Simulation summary

- an O vacancy with added H near the interface of amorphous Al2O3 on amorphous InGaZn4O7, 0.4 Å into the amorphous Al2O3 from interface 2: DFT (r2SCAN) (remark: one site in one model; a nearby site is lower; a lower state of another sort isn't counted; includes a wider rearrangement of the stack; an unsure charge correction; a lower structure may be missing; the passivant doesn't stay bonded at the defect; not checked against measurements) passivation reaction energy (negative if exothermic) exchanging atoms with H2 molecules (Fermi level at mid-gap of amorphous InGaZn4O7) -1.98 eV
- Ga-site Sn with added H close to the a-HfO₂/a-InGa₃Zn₂O₈ interface, distance from interface 1 into the amorphous InGa₃Zn₂O₈: 1.4 Å: hybrid DFT (HSE06) (remark: one site in one model; includes a wider rearrangement of the stack; the passivant doesn't stay bonded at the defect; not checked against measurements) passivation reaction energy (negative if exothermic) exchanging atoms with H2 molecules (Fermi level at mid-gap of amorphous InGa3Zn2O8) -2.53 eV
- near-interface C dangling bond (three C–Si back bonds) in polar-face 4H-SiC/SiO₂ after H addition, 4H-SiC(0001̄) C-face/SiO₂, interface no. 2, 1.0 Å on the semiconductor side: hybrid DFT (HSE06) (remark: one site in one model; a lower structure may be missing; this method missed its lab check) passivation reaction energy (negative if exothermic) exchanging atoms with H2 molecules (Fermi level at mid-gap of 4H-SiC) -2.19 eV
- Si dangling bond (backed by two Ge and one Si) with added H near the interface of HfO2/SiO2 on Si0.75Ge0.25(001) strained to Si, 0.6-Å depth in Si₀.₇₅Ge₀.₂₅ relative to interface 4, where the lower (001) face of Si₀.₇₅Ge₀.₂₅ meets SiO₂: hybrid DFT (HSE06) (remark: one site in one model; a lower structure may be missing; this method missed its lab check) passivation reaction energy (negative if exothermic) exchanging atoms with H2 molecules (Fermi level at mid-gap of Si0.75Ge0.25) -1.05 eV
- In-site Mg with added H close to the a-HfO₂/a-In₃GaZn₂O₈ interface, distance from interface 1 into the amorphous In₃GaZn₂O₈: 3.2 Å: hybrid DFT (HSE06) (remark: one site in one model; not checked against measurements) passivation reaction energy (negative if exothermic) exchanging atoms with H2 molecules (Fermi level at mid-gap of amorphous In3GaZn2O8) -1.88 eV
- In-site Mg with added H close to the a-Al₂O₃/a-In₃GaZn₂O₈ interface, distance from interface 1 into the amorphous In₃GaZn₂O₈: 2.4 Å: DFT (r2SCAN) (remark: one site in one model; not checked against measurements) passivation reaction energy (negative if exothermic) exchanging atoms with H2 molecules (Fermi level at mid-gap of amorphous In3GaZn2O8) -2.41 eV
- Ga dangling bond (backed by two As and one O) with added H near the interface of Al2O3 on cation-terminated In0.5Ga0.5As(001), d = 0.4 Å into In₀.₅Ga₀.₅As, measured from interface 1 (Al₂O₃ on the upper, cation-terminated (001) face of In₀.₅Ga₀.₅As): HISS (remark: one site in one model; a lower structure may be missing; not checked against measurements) passivation reaction energy (negative if exothermic) exchanging atoms with H2 molecules (Fermi level at mid-gap of In0.5Ga0.5As) -0.32 eV
- an O vacancy with added 2 H near the interface of amorphous SiO2 on amorphous InGaZnO4 (model 2), 2.3 Å into the amorphous InGaZnO4 from interface 1: HISS (remark: one site in one model; the defect moves or rebonds away from this site; an unsure charge correction; a lower structure may be missing; the passivant doesn't stay bonded at the defect; its depth differs with its charge; not checked against measurements) passivation reaction energy (negative if exothermic) exchanging atoms with H2 molecules (Fermi level at mid-gap of amorphous InGaZnO4) -3.67 eV